crystal	symmetry	case	theory	remark	result
ferroelectric orthorhombic hafnium dioxide	-	Ir_Hf center	DFT-HSE06	spin-orbit coupling matters here, and is left out; less sure for a partly filled d or f shell; the host's gap may be too narrow	transition level above valence band (+2/+1) 0.99 eV; transition level below conduction band (+2/+1) 5.08 eV; transition level above valence band (+1/0) 1.72 eV; transition level below conduction band (+1/0) 4.36 eV; transition level above valence band (0/-1) 2.67 eV; transition level below conduction band (0/-1) 3.41 eV
O-site N dopant in amorphous InGaZnO (In/Ga/Zn = 4/2/3)	-	O site, original bond lengths 1.85 Å (Ga), 2.09 Å (In), 2.14 Å (In)	DFT-r2SCAN	a learned potential made the glass; not checked against measurements, and a related check on crystals missed; one site in one model; includes a lasting rearrangement of the glass	transition level above valence band (+1/-1) 0.52 eV
orthorhombic antimony(III) selenide	-	Ga_Sb center, 4c Wyckoff site, 5 Se neighbors, mean distance 2.84 Å	r2SCAN+rVV10 with HSE06 band edges	a charge may not be stable; a lower state may be missing	transition level above valence band (0/-2) 1.22 eV; transition level below conduction band (0/-2) 0.19 eV
As_Se defect in a free-standing 1T-ZrSe₂ monolayer	-	-	r2SCAN+rVV10 with spin–orbit coupling	depends on the cell's size; such values missed their lab check	transition level above valence band (+2/+1) -0.45 eV; transition level below conduction band (+2/+1) 1.13 eV; transition level relative to the vacuum level (+2/+1) -6.28 eV
Pb2ZrTiO6	R3m	interstitial W	DFT-HSE06	a lower state may be missing; spin-orbit coupling matters here, and is left out; less sure for a partly filled d or f shell; an unsure finite-size correction; the host's gap is unsure; this method missed its lab check	transition level above valence band (+6/+4) 2.25 eV; transition level below conduction band (+6/+4) 1.68 eV
zinc-blende GeSi	F-43m	Ni on Si's site	G0W0 from r2SCAN + r2SCAN relaxation energies	less sure for a partly filled d or f shell; not converged with the cell's size; not checked against measurements	transition level above valence band (0/-1) 0.66 eV
HfSiO4	I41/amd	vacancy of Si, net spin 1 μB at charge -1 and 2 μB at charge -2, in a metastable form at charge -2	DD-r2SCAN	one charge is never the lowest (negative U)	transition level above valence band (-1/-2) 6.83 eV; transition level below conduction band (-1/-2) 1.76 eV
elemental silicon-I	-	V_Si–B_Si center, total magnetic moment 0 μB for q = +1 and 1 μB for q = 0	DFT-r2SCAN	this method missed its lab check	transition level above valence band (+1/0) 0.08 eV; transition level below conduction band (+1/0) 0.69 eV